Simulation summary

Calculations on orthorhombic Y2ZnS4 (Pnma) with DFT (r2SCAN) yield a modulus of rigidity of 29 GPa and a tensile modulus of 78 GPa. Calculations on Sr2Ga2TaSbO10 (P2/c) with DFT (r2SCAN) yield a net magnetic moment μ of 0.00 μB per atom. Calculations on cubic PaSc3Os4 (Im-3m) (spin-orbit: if heavy) with Eliashberg theory (on r²SCAN's linear response, with PBEsol's spin-orbit correction) yield a superconducting transition temperature from isotropic Eliashberg theory of 0.0 K, an anisotropic Eliashberg T_c (r2SCAN, with any spin-orbit correction) of 0.0 K, an electron-phonon coupling constant of 0.24, an α²F-weighted log-average phonon energy from r2SCAN, including any correction for SOC of 14.9 meV, a Sommerfeld constant from r2SCAN with any spin-orbit coupling correction included of 10.47 mJ/(mol K²) and a product λ⟨ω²⟩ of EPC constant and mean square phonon frequency in r2SCAN, with any SOC correction of 82 meV². Calculations on the monoclinic Pd3AgBi (010) surface (P2_1/m) with r²SCAN+rVV10 yield an E_vac − E_F of 4.67 eV. With DFT (r2SCAN), we obtain for the tetragonal SmNiSb2 (001) surface (P4/nmm) (without spin polarization) an E_surf of 0.81 J/m2. Calculations on monoclinic Sr3B2S6 (C2/c) with DFT (r2SCAN) yield a K_0 of 39 GPa. Calculations on rhombohedral Zn3BeS4 (R3m) with DFT (r2SCAN) yield a K_0 of 82 GPa. Calculations on the trigonal YCu2P2 (0001) surface (P-3m1) with DFT (r2SCAN) yield an E_surf of 0.74 J/m2. Calculations on monoclinic VSCl (C2/m) with r²SCAN+U+rVV10 yield a K_0 of 34 GPa. With G0W0 from r²SCAN (with r²SCAN's spin-orbit coupling added), we obtain for Mg2CdSe3 (Cmc21) a calculated direct bandgap E_g,dir (G0W0 with SOC) of 3.50 eV and a calculated direct QP gap minus fundamental QP gap (G_0W_0, SOC included) of 0.00 eV. Calculations on OsGa3 (P42/mnm) with DFT (r2SCAN) yield a r2SCAN Boltzmann-transport lattice thermal conductivity κ_l along the best-conducting direction at room temperature of 6.97 W m-1 K-1 and a κ_L(isotopically pure)/κ_L(natural) − 1 (r2SCAN, 300 K) of 1.5 %. With r²SCAN+rVV10, we obtain for the (0001) surface of CsScW2O8 (P-3m1) an ionization energy of 6.65 eV.